Calculated properties

| compound | case | functional | remark | result |
|---|---|---|---|---|
| amorphous Al2O3 with 7.2 OH per nm² | Al atom (bonded to C and 2 Cl, and to O of the surface) of intact adsorbed AlMeCl2, coverage 0.90 per nm² | HSE06 ΔSCF on r²SCAN+rVV10 geometries | its lab check passed, but had no case like this; one small patch, and a learned potential made the glass; the surface is metastable, as it has a lower form; its calibration, in a metal, may not carry over | binding energy E_b of the aluminum 2p3/2 level with respect to the vacuum level of the surface without adsorbates (calibrated to one measured line) 79.51 eV |
| NiAl(110) (clean surface) | surface Al atom (bonded to 6 Ni and 2 Al, and to O of the adsorbate; 0.2 Å above the adsorbate-free surface's top heavy atom) beside intact adsorbed MeOH, at a coverage of 1.08/nm² | r²SCAN ΔSCF on r²SCAN+rVV10 geometries | its lab check passed, but had no case like this; its calibration, in a metal, may not carry over | Al 2p3/2 core-level binding energy relative to E_F (calibrated against one experimental peak) 72.84 eV |
| (0001) surface of AlN with three fluorine atoms for every four outermost aluminum atoms | surface Al atom (bonded to F and 3 N; 1.7 Å below the surface's top heavy atom; one of 3 alike) | PBEsol ΔSCF on r²SCAN+rVV10 geometries | its lab check passed, but had no case like this; the slab has an unscreened polarization field; its calibration, in a metal, may not carry over | Al 2p3/2 core ionization energy (vacuum-level reference, calibrated using one measured peak) 79.89 eV |
| bare RuAl(110) | surface Al atom (bonded to 6 Ru and 3 Al, and to O of the adsorbate; level with the adsorbate-free surface's top heavy atom) beside intact adsorbed OH, coverage 1.00 per nm² | RPBE ΔSCF on r²SCAN+rVV10 geometries | its lab check passed, but had no case like this; its calibration, in a metal, may not carry over | Al 2p3/2 core-level binding energy relative to E_F (calibrated against one experimental peak) 72.38 eV |
| Al(111) (clean surface) | surface Al atom (bonded to 7 Al, and to Si of the adsorbate; 0.3 Å above the adsorbate-free surface's top heavy atom) beside the adsorbed product of the step SiMe3(NMe2) → SiMe3* + NMe2*, at a coverage of 0.91/nm² | RPBE ΔSCF on r²SCAN+rVV10 geometries | its lab check passed, but had no case like this; the product may have lower forms | Al 2p3/2 core-level binding energy relative to E_F (calibrated against one experimental peak) 72.50 eV; Al 2p3/2 core-level shift with respect to the substrate line -0.14 eV |